{"formula": "K4SiSe4", "sg": "P42/nmc, #137", "xc": "r2SCAN+rVV10", "modulus of rigidity [GPa]": 9, "Young's modulus (Y) [GPa]": 25}
{"formula": "NdBiO2Cl2", "sg": "P4mm", "xc": "r2SCAN+rVV10", "modulus of rigidity [GPa]": 41, "Young's modulus (Y) [GPa]": 104}
{"formula": "B2 OsZr", "xc": "LDA", "modulus of rigidity [GPa]": 108, "Young's modulus (Y) [GPa]": 281}
{"formula": "GdIrAl2", "sg": "Cmcm", "xc": "r2SCAN", "modulus of rigidity [GPa]": 50, "Young's modulus (Y) [GPa]": 128}
{"formula": "Ge2As2Se5", "sg": "P-3m1, #164", "xc": "r2SCAN+rVV10", "modulus of rigidity [GPa]": 28, "Young's modulus (Y) [GPa]": 69}
{"formula": "Li3Sc5S8", "sg": "R-3m", "xc": "r2SCAN", "modulus of rigidity [GPa]": 53, "Young's modulus (Y) [GPa]": 129}
{"formula": "sodium indium tungstate", "sg": "P2/c, #13", "xc": "r2SCAN+rVV10", "modulus of rigidity [GPa]": 48, "Young's modulus (Y) [GPa]": 125}
{"formula": "NiIn2Se4", "sg": "P-3m1", "xc": "r2SCAN+rVV10", "modulus of rigidity [GPa]": 18, "Young's modulus (Y) [GPa]": 46}
{"formula": "Ti4OsBi2", "sg": "I4/mcm", "xc": "r2SCAN", "modulus of rigidity [GPa]": 55, "Young's modulus (Y) [GPa]": 136}
{"formula": "Fe3Se4S2", "sg": "Pm", "xc": "r2SCAN", "modulus of rigidity [GPa]": 108, "Young's modulus (Y) [GPa]": 255}
{"formula": "CsSrH3", "sg": "Pm-3m", "xc": "r2SCAN", "modulus of rigidity [GPa]": 16, "Young's modulus (Y) [GPa]": 37}
{"formula": "NbCoCa2O6", "sg": "P21/c, #14", "xc": "r2SCAN+U", "modulus of rigidity [GPa]": 107, "Young's modulus (Y) [GPa]": 271}
{"formula": "MgCs2Br4", "sg": "I4/mmm, #139", "xc": "r2SCAN", "modulus of rigidity [GPa]": 7, "Young's modulus (Y) [GPa]": 19}
{"formula": "AlAcSr", "sg": "P63/mmc, #194", "xc": "r2SCAN", "modulus of rigidity [GPa]": 22, "Young's modulus (Y) [GPa]": 55}
{"formula": "Rh2Mg3Li", "sg": "Fd-3m, #227", "xc": "r2SCAN", "modulus of rigidity [GPa]": 41, "Young's modulus (Y) [GPa]": 105}
{"formula": "Na3PdAs3", "sg": "C2/m", "xc": "r2SCAN", "modulus of rigidity [GPa]": 23, "Young's modulus (Y) [GPa]": 58}
{"formula": "TiAlFeO5", "sg": "Cm, #8", "xc": "r2SCAN+U", "modulus of rigidity [GPa]": 80, "Young's modulus (Y) [GPa]": 209}
{"formula": "MoBa2O3F4", "sg": "Cc, #9", "xc": "r2SCAN", "modulus of rigidity [GPa]": 28, "Young's modulus (Y) [GPa]": 73}
{"formula": "In3CuBi12O28", "sg": "C2, #5", "xc": "r2SCAN", "modulus of rigidity [GPa]": 48, "Young's modulus (Y) [GPa]": 126}
{"formula": "Sc5Se4", "sg": "I4/m", "xc": "r2SCAN+rVV10", "modulus of rigidity [GPa]": 25, "Young's modulus (Y) [GPa]": 68}
{"formula": "OsBiSb14Te24", "sg": "Cm, #8", "xc": "r2SCAN+rVV10", "modulus of rigidity [GPa]": 19, "Young's modulus (Y) [GPa]": 46}
{"formula": "BaSiP2", "sg": "C2/c, #15", "xc": "r2SCAN+rVV10", "modulus of rigidity [GPa]": 17, "Young's modulus (Y) [GPa]": 44}
{"formula": "Hf3Te4", "sg": "P63/m, #176", "xc": "r2SCAN+rVV10", "modulus of rigidity [GPa]": 33, "Young's modulus (Y) [GPa]": 83}
{"formula": "Sc3AsTe3", "sg": "I4132", "xc": "r2SCAN", "modulus of rigidity [GPa]": 36, "Young's modulus (Y) [GPa]": 86}
{"formula": "GaPt2Sr3", "sg": "Pnma, #62", "xc": "r2SCAN", "modulus of rigidity [GPa]": 17, "Young's modulus (Y) [GPa]": 45}
{"formula": "CuPtPd2", "sg": "Cmmm, #65", "xc": "r2SCAN", "modulus of rigidity [GPa]": 70, "Young's modulus (Y) [GPa]": 188}
{"formula": "SrAuIn3", "sg": "I4mm", "xc": "r2SCAN", "modulus of rigidity [GPa]": 22, "Young's modulus (Y) [GPa]": 57}
{"formula": "MoV3C", "sg": "C2/m, #12", "xc": "PBEsol", "modulus of rigidity [GPa]": 110, "Young's modulus (Y) [GPa]": 285}
{"formula": "OsCoY", "sg": "Imma, #74", "xc": "r2SCAN", "modulus of rigidity [GPa]": 57, "Young's modulus (Y) [GPa]": 152}
{"formula": "Ca3Al2Ge3O12", "sg": "Ia-3d", "xc": "r2SCAN", "modulus of rigidity [GPa]": 94, "Young's modulus (Y) [GPa]": 234}
{"formula": "Sn2LaCa", "sg": "Amm2, #38", "xc": "r2SCAN", "modulus of rigidity [GPa]": 29, "Young's modulus (Y) [GPa]": 74}
{"formula": "CaNiVO9P2", "sg": "Pnma, #62", "xc": "r2SCAN+U", "modulus of rigidity [GPa]": 51, "Young's modulus (Y) [GPa]": 129}